low-cristobalite SiO2(101) (single-silanol coverage: 4.9 nm⁻²), band of the symmetric Si-C stretch of CH3 bonded to Si (mixed with the symmetric Si-O stretch of O bonded to two Si; one mode per cell) at the reacting site before the step O-SiMe3* + GaMe3 → O-GaMe2* + SiMe4 (earlier: SiMe3(NMe2) binds at O-H and loses NMe2 as HNMe2), 1.6 nm² supercell | r2SCAN+rVV10 | average length of the bonds undergoing the stretching vibration: 1.860 Å | Cartesian interatomic force constant along the bond: 15.3 eV/Å²